DFT (r2SCAN) run on Sr2GaGe6 [C2/m, monoclinic] finished: mean Bader charge on strontium atoms = 1.36 e, mean Bader charge on gallium atoms = 0.13 e, mean Bader charge on germanium atoms = -0.47 e
r²SCAN+rVV10 run on Mg2CdZnSe4 [I-42m] finished: mean Bader charge on magnesium atoms = 1.65 e, mean Bader charge on cadmium atoms = 0.81 e, mean Bader charge on zinc atoms = 0.84 e, mean Bader charge on selenium atoms = -1.24 e
DFT (r2SCAN) run on Ca3Al2Sn4 [C2/m, monoclinic] finished: mean Bader charge on calcium atoms = 1.38 e, mean Bader charge on aluminum atoms = 0.97 e, mean Bader charge on tin atoms = -1.52 e
DFT (r2SCAN) run on Pt2AgZn6 [C2/m] finished: mean Bader charge on platinum atoms = -1.04 e, mean Bader charge on silver atoms = -0.07 e, mean Bader charge on zinc atoms = 0.36 e
DFT (r2SCAN) run on La3PdO [Pnma] finished: mean Bader charge on lanthanum atoms = 1.15 e, mean Bader charge on palladium atoms = -2.00 e, mean Bader charge on oxygen atoms = -1.45 e
r²SCAN+rVV10 run on Sc3In3ZrSe8 [R-3m, rhombohedral] finished: mean Bader charge on scandium atoms = 1.78 e, mean Bader charge on indium atoms = 0.69 e, mean Bader charge on zirconium atoms = 2.03 e, mean Bader charge on selenium atoms = -1.18 e
DFT (r2SCAN) run on Ti6RhBi2 [P-62m, hexagonal] finished: mean Bader charge on titanium atoms = 1.02 e, mean Bader charge on rhodium atoms = -2.69 e, mean Bader charge on bismuth atoms = -1.70 e
DFT (r2SCAN) run on Ba2MgAu4In3 [P-4m2, tetragonal] finished: mean Bader charge on barium atoms = 1.32 e, mean Bader charge on magnesium atoms = 1.44 e, mean Bader charge on gold atoms = -1.28 e, mean Bader charge on indium atoms = 0.35 e
DFT (r2SCAN) run on HfFe4Si2 [Pnnm, orthorhombic] finished: mean Bader charge on hafnium atoms = 1.70 e, mean Bader charge on iron atoms = -0.12 e, mean Bader charge on silicon atoms = -0.61 e
r²SCAN+rVV10 run on monoclinic caesium tin chloride finished: mean Bader charge on cesium atoms = 0.88 e, mean Bader charge on tin atoms = 1.27 e, mean Bader charge on chlorine atoms = -0.72 e
r²SCAN+rVV10 run on Cs2BiSb2 [Fmmm] finished: mean Bader charge on cesium atoms = 0.72 e, mean Bader charge on bismuth atoms = -0.40 e, mean Bader charge on antimony atoms = -0.52 e
r²SCAN+rVV10 run on InGa2As3 [Cc, monoclinic] finished: mean Bader charge on indium atoms = 0.82 e, mean Bader charge on gallium atoms = 0.77 e, mean Bader charge on arsenic atoms = -0.79 e
r²SCAN+U run on columbite manganese(II) niobate finished: mean Bader charge on manganese atoms = 1.63 e, mean Bader charge on niobium atoms = 2.84 e, mean Bader charge on oxygen atoms = -1.22 e
DFT (r2SCAN) run on Mn2RhAu [Pmmm] finished: mean Bader charge on manganese atoms = 0.82 e, mean Bader charge on rhodium atoms = -0.77 e, mean Bader charge on gold atoms = -0.88 e
DFT (r2SCAN) run on ScMnNiP2 [I-4m2, tetragonal] finished: mean Bader charge on scandium atoms = 1.61 e, mean Bader charge on manganese atoms = 0.55 e, mean Bader charge on nickel atoms = -0.11 e, mean Bader charge on phosphorus atoms = -1.02 e
DFT (r2SCAN) run on Na3Cu3P2 [R-3m, rhombohedral] finished: mean Bader charge on sodium atoms = 0.83 e, mean Bader charge on copper atoms = -0.03 e, mean Bader charge on phosphorus atoms = -1.21 e
r²SCAN+rVV10 run on C22H18 [P-1, triclinic] finished: mean Bader charge on carbon atoms = -0.03 e, mean Bader charge on hydrogen atoms = 0.03 e
DFT (r2SCAN) run on KGd(CO3)F2 [Fddd, orthorhombic] finished: mean Bader charge on potassium atoms = 0.89 e, mean Bader charge on gadolinium atoms = 2.32 e, mean Bader charge on carbon atoms = 2.37 e, mean Bader charge on oxygen atoms = -1.32 e, mean Bader charge on fluorine atoms = -0.81 e
DFT (r2SCAN) run on MoGa12Al6 [R-3, rhombohedral] finished: mean Bader charge on molybdenum atoms = -1.09 e, mean Bader charge on gallium atoms = -0.42 e, mean Bader charge on aluminum atoms = 1.03 e
DFT (r2SCAN) run on Cu2AuIn [Pmmn, orthorhombic] finished: mean Bader charge on copper atoms = 0.08 e, mean Bader charge on gold atoms = -0.76 e, mean Bader charge on indium atoms = 0.59 e
r²SCAN+rVV10 run on La6InSe5 [C2/m, monoclinic] finished: mean Bader charge on lanthanum atoms = 1.53 e, mean Bader charge on indium atoms = -1.77 e, mean Bader charge on selenium atoms = -1.49 e
DFT (r2SCAN) run on Ba3Al5 [P63/mmc, hexagonal] finished: mean Bader charge on barium atoms = 1.07 e, mean Bader charge on aluminum atoms = -0.64 e
r²SCAN+U run on Ca2CoWO6 [P21/c, monoclinic] finished: mean Bader charge on calcium atoms = 1.61 e, mean Bader charge on cobalt atoms = 1.44 e, mean Bader charge on tungsten atoms = 3.17 e, mean Bader charge on oxygen atoms = -1.31 e
DFT (r2SCAN) run on Ag6ZnF12 [R-3] finished: mean Bader charge on silver atoms = 1.13 e, mean Bader charge on zinc atoms = 1.55 e, mean Bader charge on fluorine atoms = -0.69 e